Simulation summary

formula  symmetry  system  experimental value  theory  remark  result
Cd₇S₂Se₃Te₂  Cm  As at the Te position (As_{Te}) (site 2 of 2), on 1 of 6 sublattice sites  -  HSE  doubtful: it includes the strain energy of another functional's geometry  substitution energy 1.59 eV
spinel CdIn₂Se₄  -  neutral Cd vacancy (V_{Cd}), 28-atom supercell, elemental reference states  -  TM  doubtful: it includes the strain energy of another functional's geometry  defect formation energy 2.90 eV
ilmenite NiTiO₃  -  -  ordered moment = 2.25 μB (ilmenite, for Ni)  GGA-PBEsol  not the ground state  largest spin moment on one atom 1.506 μB
CaPd₄Au₈  C2/m  neutral Au vacancy (V_{Au}) (14-fold site), 26-atom supercell, elemental reference states  -  HSE  doubtful: it includes the strain energy of another functional's geometry  defect formation energy 0.83 eV
SrRh2Bi2  P21/m  (010) surface, 9.5 Å film  -  r²SCAN  -  surface energy 0.68 J/m2
ordered Sn₀.₅Ge₀.₂₅Si₀.₂₅O₂  C2  Sb at the Sn position (Sb_{Sn}), on 1 of 4 sublattice sites  -  MACE-MPA-0 (machine-learned potential)  doubtful: it relaxed to a cell whose proportions differ from the given one's by over 8%  substitution energy 0.64 eV
HfRu₂In  P4/mmm  -  -  r²SCAN  -  lattice constant a 4.492 Å; lattice constant c 3.267 Å
Y₃AuAl₃Ge₂  P31m  Hf at the Y position (Hf_{Y}), on 1 of 9 sublattice sites  -  optB88-vdW  -  density of states within about 0.4 eV of the Fermi level 0.466 states/eV per atom
BeZn₃SeTe₃  Cm  (010) facet, 8.3 Å thick  -  PBEsol+D3(BJ)  -  electron affinity 3.37 eV
CdZn3S3Se  Pma2  neutral Zn vacancy (next to 2 S and 2 Se), 32-atom cell  -  r²SCAN  -  mean outward shift of the defect site's first shell of neighbours -0.068 Å; largest shift of a host atom 0.155 Å
Nb2Mo3  R-3m  -  -  r²SCAN+rVV10+SOC  -  density of states within about 0.4 eV of the Fermi level 0.542 states/eV per atom
Rh₂Pt  P3̄m1  Ag at the Pt position (Ag_{Pt}), on 1 of 9 sublattice sites  -  r²SCAN+SOC  -  density of states within about 0.4 eV of the Fermi level 1.449 states/eV per atom
CsCl-type TiRu  -  Au at the Ru position (Au_{Ru}), on 1 of 16 sublattice sites  -  HSE12  -  density of states within about 0.4 eV of the Fermi level 0.262 states/eV per atom
Rb₂HfF₆  P3̄m1  (112̄0) facet, 12.2 Å thick  -  LDA  doubtful: it includes the strain energy of another functional's geometry  surface energy 0.40 J/m2
TiTa4NbC6  Pmm2  -  -  r²SCAN  -  density of states within about 0.4 eV of the Fermi level 0.310 states/eV per atom
Ti₆N₂O  P3̄1m  Bi at the Ti position (Bi_{Ti}), dopant: Bi, 16.7%  -  r²SCAN  -  density of states within about 0.4 eV of the Fermi level 0.465 states/eV per atom